Computed values

ZrMo2S6 (zirconium molybdenum sulfide) (space group Cm), nanosheet, 2L by DFT-PBE -> E_vac − EF 6.00 eV
CsSb2S4 (space group P-1) by rSCAN (remark: doubtful: it includes the strain energy of another functional's geometry) -> formation enthalpy -0.62 eV atom⁻¹
CuZnO2 (copper zinc oxide) (space group P3m1), neutral Li interstitial, simulation box of 36 atoms by PBE+U -> electronic DOS in a window of about ±0.4 eV centered on the Fermi energy 0.473 states/eV per atom
TiZrNO (space group R3m), neutral Zr vacancy, 28 atoms per supercell, pure elements as reference by SevenNet-0 (machine-learned potential) -> formation enthalpy 0.48 eV
MgLu2 intermetallic (space group R32) by PET-MAD-S 1.6 (machine-learned potential) -> isotropic shear modulus μ (Hill approximation) 12.04 GPa, polycrystalline Young's modulus (Hill) 33.10 GPa, C11 59.79 GPa, C12 49.50 GPa, C13 21.11 GPa, C33 91.65 GPa
TeSe (space group C2) by PBE+D3(BJ) -> highest zone-center phonon frequency of the computed cell 177.7 cm^-1, enthalpy of mixing ΔH_mix with respect to pure P3121 tellurium and P3121 selenium -20.46 meV atom⁻¹
Mo2WFe3Ge2 (molybdenum tungsten iron germanide) (space group Pmm2) by rSCAN (remark: doubtful: it includes the strain energy of another functional's geometry) -> formation enthalpy 0.12 eV atom⁻¹
WSTe (space group P-6m2), neutral W vacancy (next to 6 Te), 36-atom cell, from the pure elements by DFT (LDA) (remark: doubtful: it includes the strain energy of another functional's geometry) -> formation enthalpy 2.23 eV
ZrS (space group P4/nmm), (110) surface, 7.7 Å film by RPBE -> electronic DOS in a window of about ±0.2 eV centered on the Fermi energy 0.536 states/eV per atom
ScGaN2 (scandium gallium nitride) (space group R-3m) by DFT (LDA) -> average volume per atom 10.0 Å3/atom
KCl (potassium chloride) (space group Immm), Se on the Cl site, 1-in-16 doping, with -1% equibiaxial strain parallel to (110) by r2SCAN+D3(BJ)-ATM -> cell spin magnetic moment 1 μB, largest single-site spin moment (m_max) 0.706 μB
MoCo2B4 (molybdenum cobalt boride) (space group Immm), (100) face, 7.6-Å-thick slab by SevenNet-0 (machine-learned potential) -> surface energy γ 2.54 J m⁻²
GeSi7 (space group R3), N on the Ge site, 1/4 substitution by WC (remark: doubtful: it includes the strain energy of another functional's geometry) -> substitutional energy 0.00 eV
CuO (space group P42/mmc) by DFT-PBE -> formation enthalpy -0.57 eV atom⁻¹; vs lab value: CuO (monoclinic, C2/c): formation enthalpy = -157.3 kJ/mol, or -0.8152 eV/atom
4H-Ge (space group P6_3/mmc), Sb at a substitutional site (site 1 of 2), 1/32 substitution by GFN1-xTB (tight binding) -> calculated ε(lowest unoccupied) − ε(highest occupied) 0.000 eV
ZnCdC2O6 (space group R-3) by RPBE -> average volume per atom 11.3 Å3/atom
AlIn5As6 (aluminum indium arsenide) (space group Cm), (010) face, 6.4-Å-thick slab by DFT-PBEsol -> CBM depth below vacuum 4.55 eV
KNaTe (potassium sodium telluride) (space group Pnma), (001) face, 18.8-Å-thick slab by PBE0@PBE -> calculated minimum direct band gap 3.212 eV
orthorhombic tridymite (SiO2) (space group C222_1), (110) face, 4.4-Å-thick slab by DFT-PBE -> surface energy γ 0.54 J m⁻²; vs lab value: SiO2 (amorphous): mean surface energy = 0.259 J/m² (296 K, heat of solution)
Ti6SeS5 (space group P-6m2), Te on the S site (site 2 of 3), with 20% tellurium by DFT-PBEsol (remark: doubtful: the average over energy may be far from the value at the Fermi level itself, and can even change the other way) -> electronic DOS in a window of about ±0.4 eV centered on the Fermi energy 0.628 states/eV per atom
BaMn2Sb2 (barium manganese antimonide) (space group I4/mmm), (101) face, 4.2-Å-thick slab by DFT (LDA) (remark: not the ground state; doubtful: it includes the strain energy of another functional's geometry) -> surface energy γ 0.85 J m⁻²
CdSiCTe (space group P3m1), B on the Si site, 1/9 substitution by PET-OMAD-S (machine-learned potential) -> substitutional energy 0.41 eV
InAlN2 (space group Pna21), (100) surface, 5.8 Å film by PET-OMAD-S (machine-learned potential) -> surface energy γ 1.61 J m⁻²
CrReO4 (chromium rhenium oxide) (space group P-43m) by DFT-PBEsol -> compression modulus 85 GPa
MoSSe (space group P-6m2), Ta on the Mo site (next to 6 S), 1/8 substitution by PET-OMat-S+D3(BJ) (machine-learned potential) -> substitutional energy -0.76 eV
K5Cl3Br2 (space group C2/m) by PET-OMat-S (machine-learned potential) -> isotropic shear modulus μ (Hill approximation) 8.36 GPa, polycrystalline Young's modulus (Hill) 21.09 GPa
Cd2SbPS6 (space group Cm) by PET-MAD-S 1.6+D3(BJ) (machine-learned potential) -> frequency of the lowest Γ-point optical mode (negative values denote imaginary frequencies) 39.10 cm^-1
α-MoB2, (10-11) face, 6.1-Å-thick slab by DFT-PBEsol -> electronic DOS in a window of about ±0.2 eV centered on the Fermi energy 0.369 states/eV per atom
RuO2 (ruthenium oxide) (space group P4_2/mnm), neutral O self-interstitial, simulation box of 24 atoms by DFT-PBE -> electronic DOS in a window of about ±0.4 eV centered on the Fermi energy 0.612 states/eV per atom
Al4AsP3 (space group P-43m), neutral As-on-P antisite, 32-atom cell by DFT-PBE -> calculated ε(lowest unoccupied) − ε(highest occupied) 1.271 eV
NiSi (space group Pmmn), (100) surface, 10.4 Å film by DFT-PBEsol -> surface energy γ 1.77 J m⁻²
face-centered cubic Pd by SCAN -> electronic DOS in a window of about ±0.4 eV centered on the Fermi energy 1.541 states/eV per atom